{"formula": "Zn atom dissolved interstitially in amorphous W39Si23N38", "case": "geometry-optimized from the largest cavities, site average", "xc": "RPBE on r2SCAN geometries", "remark": "the same calculation in r2SCAN missed its lab check; a learned potential made the glass; an estimate, as the glass settled further at some sites; the glass settled further at some sites; single hops understate the barrier to diffusion", "dissolution energy at the saddle point of the lowest-barrier hop, relative to bulk Zn [eV]": 1.70}
{"formula": "Ta atom dissolved interstitially in amorphous TiN", "case": "geometry-optimized from the largest cavities, site average", "xc": "RPBE on r2SCAN geometries", "remark": "the same calculation in r2SCAN missed its lab check; a learned potential made the glass; a lower path may be missing; an estimate, as the glass settled further at some sites; single hops understate the barrier to diffusion", "dissolution energy at the saddle point of the lowest-barrier hop, relative to bulk Ta [eV]": 2.12}
{"formula": "V atom dissolved interstitially in amorphous Ta50C25N25", "case": "geometry-optimized from the largest cavities, site average", "xc": "RPBE on r2SCAN geometries", "remark": "the same calculation in r2SCAN missed its lab check; a learned potential made the glass; an estimate, as the glass settled further at some sites; the glass settled further at some sites; single hops understate the barrier to diffusion", "dissolution energy at the saddle point of the lowest-barrier hop, relative to bulk V [eV]": 1.60}
{"formula": "Pt atom dissolved interstitially in amorphous TiB2", "case": "geometry-optimized from the largest cavities, site average", "xc": "PBEsol on r2SCAN geometries", "remark": "the same calculation in r2SCAN missed its lab check; a learned potential made the glass; the glass settled further at some sites; an estimate, as the glass settled further at some sites; single hops understate the barrier to diffusion", "dissolution energy at the saddle point of the lowest-barrier hop, relative to bulk Pt [eV]": 1.46}